Simulation summary

manganese monoselenide in Fm-3m, cubic, (001) surface, 13.1 Å thick film by PBEsol (remark: not the ground state) → calculated band gap 0.0 eV; vs measured: bulk MnSe (NaCl type, Fm-3m): band gap 2.5 eV
ZnSiCS in R3m, sheet, 1 layer by PBE+D3(BJ) → density of states within about 0.2 eV of the Fermi level 0.262 states/eV per atom